First-principles data

## Cu2ZnSiSe3S in Cm, no. 8, at a temperature of 600 K
r2SCAN results
lattice thermal conductivity κL of an individual 100 nm crystallite along the a axis: 1.5 W/m·K
phonon thermal conductivity in the b direction inside one 100 nm grain: 1.5 W/m·K
intragrain lattice thermal conductivity along c for a grain size of 100 nm: 1.4 W/m·K

## BaCaZnP2 in Cmc21, no. 36, at a temperature of 600 K
r²SCAN+rVV10 results
lattice thermal conductivity κL of an individual 100 nm crystallite along the a axis: 1.5 W/m·K
phonon thermal conductivity in the b direction inside one 100 nm grain: 0.85 W/m·K
intragrain lattice thermal conductivity along c for a grain size of 100 nm: 1.0 W/m·K

## Mg2ZnBN3 in P63/mmc, no. 194, at a temperature of 300 K
r2SCAN results
lattice thermal conductivity κL of an individual 100 nm crystallite along the a axis: 23 W/m·K
phonon thermal conductivity in the b direction inside one 100 nm grain: 23 W/m·K
intragrain lattice thermal conductivity along c for a grain size of 100 nm: 8.4 W/m·K

## MgFe(CO3)2 in P-1, at 300 K
r²SCAN+U results
lattice thermal conductivity κL of an individual 100 nm crystallite along the a axis: 8.1 W/m·K
phonon thermal conductivity in the b direction inside one 100 nm grain: 7.9 W/m·K
intragrain lattice thermal conductivity along c for a grain size of 100 nm: 7.0 W/m·K